Computed values

[r2SCAN+rVV10] N₂SiZn (P6̄m2), at 6 GPa: ΔV/V = -6.539 %
[rev-vdW-DF2] B₃Ga₃N₄P₂ (P3m1), at 1.5 GPa: ΔV/V = -3.442 %
[DFT (LDA)] AgGaOTe (R3m), at 4 GPa: ΔV/V = -6.642 %
[DFT-PBEsol] Al₃In₂NP₄ (R3m), at 4 GPa: ΔV/V = -4.310 %